Computed values

- CoCu4Al2 in I4mm, neutral Cu-on-Al antisite (site 1 of 2), 35-atom cell: PBEsol density of electronic states g(E) within roughly 0.4 eV on either side of the Fermi level 0.615 states/eV per atom, electron spin polarization in an energy window around E_F -46.83 %, total spin moment m_s of the cell 8.272 μ_B, maximum local spin moment 1.604 μ_B
- hexagonal intermetallic PtAg5 in P-6m2: MS0 (remark: doubtful) density of electronic states g(E) within roughly 0.4 eV on either side of the Fermi level 0.351 states/eV per atom
- WCo2Pt in I-4m2, neutral Co vacancy (site 2 of 2), 36-atom cell: r2SCAN density of electronic states g(E) within roughly 0.4 eV on either side of the Fermi level 0.647 states/eV per atom, electron spin polarization in an energy window around E_F -4.88 %, total spin moment m_s of the cell 21.7 μ_B, maximum local spin moment 1.663 μ_B
- Ti2ZnN MAX phase, H_N, 1 out of 8: HSE06 density of electronic states g(E) within roughly 0.4 eV on either side of the Fermi level 0.396 states/eV per atom
- 1T-NbS2 in P-3m1, Bi_S, 1 out of 18: LDA density of electronic states g(E) within roughly 0.4 eV on either side of the Fermi level 0.492 states/eV per atom
- hexagonal ZrWN2 (zirconium tungsten nitride) in P-6m2: r2SCAN+rVV10 (remark: doubtful) density of electronic states g(E) within roughly 0.4 eV on either side of the Fermi level 0.366 states/eV per atom
- tetragonal Sr3HfNb2O9 (strontium hafnium niobium oxide) in P4/mmm, neutral Vac_Nb, calculated in a cell of 30 atoms: HSE06 density of electronic states g(E) within roughly 0.4 eV on either side of the Fermi level 0.341 states/eV per atom
- tetragonal intermetallic Ti4CoCu3 in I4mm, neutral Vac_Ti (site 1 of 3), calculated in a cell of 32 atoms: r2SCAN density of electronic states g(E) within roughly 0.4 eV on either side of the Fermi level 0.923 states/eV per atom
- Fe2CoGe in F-43m, Ru substituting for Ge, 1 in 8: PBEsol density of electronic states g(E) within roughly 0.4 eV on either side of the Fermi level 0.707 states/eV per atom, electron spin polarization in an energy window around E_F -5.34 %, maximum local spin moment 2.637 μ_B
- orthorhombic intermetallic Ru2PtAl3 in Cmmm, Ni_Al (14-fold site), 1 out of 12: PBEsol density of electronic states g(E) within roughly 0.4 eV on either side of the Fermi level 0.441 states/eV per atom
- monoclinic intermetallic Fe3Pt5CoNi in Pm: r2SCAN density of electronic states g(E) within roughly 0.4 eV on either side of the Fermi level 0.602 states/eV per atom, electron spin polarization in an energy window around E_F -51.91 %, maximum local spin moment 3.349 μ_B, excess enthalpy over a mechanical mixture of P2/m Fe3Pt5Ni2 and P2/m Fe3Pt5Co2 -0.653 meV/atom
- tetragonal CuAl2Se4 (copper aluminum selenide) in P-42m: PBEsol density of electronic states g(E) within roughly 0.4 eV on either side of the Fermi level 0.485 states/eV per atom
- hexagonal SrLaPt2P2 (strontium lanthanum platinum phosphide) in P63/mmc, neutral Vac_La, calculated in a cell of 36 atoms: r2SCAN density of electronic states g(E) within roughly 0.4 eV on either side of the Fermi level 0.378 states/eV per atom
- tetragonal intermetallic V8W in I4/mmm, Nb_V (14-fold site), 1 out of 24: r2SCAN+rVV10 density of electronic states g(E) within roughly 0.4 eV on either side of the Fermi level 1.393 states/eV per atom
- tetragonal La2Ni4GaSi3 (lanthanum nickel gallium silicide) in P-4m2, neutral Ga_Ni (site 2 of 3), calculated in a cell of 30 atoms: AM05 density of electronic states g(E) within roughly 0.4 eV on either side of the Fermi level 0.629 states/eV per atom
- B33 HfPt, neutral Pt_Hf, calculated in a cell of 24 atoms: r2SCAN density of electronic states g(E) within roughly 0.4 eV on either side of the Fermi level 0.494 states/eV per atom
- VOF in P41212: LDA density of electronic states g(E) within roughly 0.4 eV on either side of the Fermi level 0.678 states/eV per atom, electron spin polarization in an energy window around E_F 99.99 %, maximum local spin moment 2.135 μ_B
- hexagonal intermetallic CaMg6Zn6 in P6/mmm, neutral Vac_Mg (12-fold site), calculated in a cell of 39 atoms: HSE06 density of electronic states g(E) within roughly 0.4 eV on either side of the Fermi level 0.300 states/eV per atom
- hexagonal intermetallic TiWMo2Co12 in P-6m2, substitutional vanadium on the Mo site, 1 out of 6: HSE06 density of electronic states g(E) within roughly 0.4 eV on either side of the Fermi level 0.436 states/eV per atom
- BaAu2Ga2 in I4/mmm, neutral Ga vacancy, 25-atom cell: PBEsol density of electronic states g(E) within roughly 0.4 eV on either side of the Fermi level 0.542 states/eV per atom
- monoclinic intermetallic Sr2ZnGa2 in C2/m: r2SCAN density of electronic states g(E) within roughly 0.4 eV on either side of the Fermi level 0.567 states/eV per atom
- tetragonal intermetallic MgPd5Zn2 in I4/mmm, neutral Vac_Pd (13-fold site), calculated in a cell of 32 atoms: r2SCAN density of electronic states g(E) within roughly 0.4 eV on either side of the Fermi level 0.243 states/eV per atom
- hexagonal Nb4B2SnS in P-6m2, neutral Vac_S, calculated in a cell of 32 atoms: PBEsol density of electronic states g(E) within roughly 0.4 eV on either side of the Fermi level 0.452 states/eV per atom
- orthorhombic Y3Au4Si4 (yttrium gold silicide) in Immm, Ag_Au (3-fold site), with 25% silver: HSE06 density of electronic states g(E) within roughly 0.4 eV on either side of the Fermi level 0.301 states/eV per atom
- monoclinic PdNi7Ge4 (palladium nickel germanide) in Pm, Ir_Ni (site 2 of 7), 1 out of 14: HSE06 density of electronic states g(E) within roughly 0.4 eV on either side of the Fermi level 0.263 states/eV per atom
- rock-salt NbC in Fm-3m: HSE06 density of electronic states g(E) within roughly 0.4 eV on either side of the Fermi level 0.294 states/eV per atom
- Ge4Si11C in Pm, neutral Si vacancy (site 3 of 11), 32-atom cell: r2SCAN density of electronic states g(E) within roughly 0.4 eV on either side of the Fermi level 0.086 states/eV per atom
- cubic intermetallic Ti6Ir7Al16 in Fm-3m, Mn_Ir (site 1 of 2), 1 out of 7: HISS density of electronic states g(E) within roughly 0.4 eV on either side of the Fermi level 0.224 states/eV per atom, electron spin polarization in an energy window around E_F -27.85 %, total spin moment m_s of the cell 4.698 μ_B, maximum local spin moment 4.235 μ_B
- triclinic intermetallic La5Ru2 in P-1, Ir_Ru, 1 out of 8: BEEF-vdW density of electronic states g(E) within roughly 0.4 eV on either side of the Fermi level 1.048 states/eV per atom
- MAX-phase Nb2GaC, Li_Ga, 1 out of 8: rMS-RPBEl density of electronic states g(E) within roughly 0.4 eV on either side of the Fermi level 0.403 states/eV per atom
- tetragonal intermetallic Mg2PdBi in P4/mmm, neutral Pd_Mg, calculated in a cell of 32 atoms: MS1 density of electronic states g(E) within roughly 0.4 eV on either side of the Fermi level 0.341 states/eV per atom
- NbRu2Al in Fm-3m, Mo substituting for Ru, 1 in 16: SOGGA density of electronic states g(E) within roughly 0.4 eV on either side of the Fermi level 0.405 states/eV per atom